{"formula": "Mg₂ZnSeS₂ (110) surface", "sg": "Cmc2₁", "case": "against: ZnSe", "xc": "band alignment (HSE06, as a correction to r2SCAN+rVV10)", "barrier for electrons from ZnSe by HSE06 [eV]": 0.68, "barrier for holes from ZnSe by HSE06 [eV]": 0.72, "limiting barrier from ZnSe by HSE06 [eV]": 0.68}